With DFT (PBE), we obtain for L1₁-ordered PtCu (+2% equibiaxial strain in (0001), other strain components zero) a density of states within about 0.2 eV of the Fermi level of 0.477 states/eV per atom, a mean Fermi velocity of 6.706 10⁵ m/s and a mean in-plane stress, positive in tension of 8.072 GPa.